Computed values

Au4In3Sn3 in P3m1 / PET-OMat-S (machine-learned potential) / bulk modulus: 61 GPa
SnTiPb₂O₆ in P4/mmm / GAM / bulk modulus: 148 GPa
Al₄GaIn₃As₈ in Pm / MACE-MPA-0 (machine-learned potential) / bulk modulus: 64 GPa
Zr₂SiGeO₈ in I4̄m2 / PBEsol / bulk modulus: 212 GPa
Ga₃RhSc₂ in P6₃/mmc / PBEsol / bulk modulus: 123 GPa
Pb₅S₃Te₂ in R3̄m / PBEsol / bulk modulus: 53 GPa
W₃LuLaO₁₂ in Cc / PET-OMAD-S (machine-learned potential) / bulk modulus: 48 GPa
AgNaF₂ in C2/m / SevenNet-l3i5 (machine-learned potential) / bulk modulus: 37 GPa
NbTa₁₁ in Cmmm / SevenNet-l3i5 (machine-learned potential) / bulk modulus: 195 GPa
GaAl₃Mg₂O₈ in R3̄m / SevenNet-l3i5 (machine-learned potential) / bulk modulus: 177 GPa
Zr₃Hf₂C₂N₃ in I4/mmm / PBEsol / bulk modulus: 263 GPa
AuPt₂Fe in R3̄m / PBEsol / bulk modulus: 223 GPa
CrAsTe in Pca2₁ / PBEsol / bulk modulus: 88 GPa
Ru₂NiCuLa₂Ge₄ in C222 / r2SCAN / bulk modulus: 112 GPa
Al₄InAs₂Sb₃ in Cm / PET-MAD-S 1.6+D3(BJ) (machine-learned potential) / bulk modulus: 56 GPa
delafossite copper scandium oxide in R3̄m / PBEsol / bulk modulus: 149 GPa